{"compound": "TaB2", "space_group": "P63/mmc", "method": "PBEsol", "lowest optical phonon at the zone centre (negative if imaginary) [cm⁻¹]": 92.41}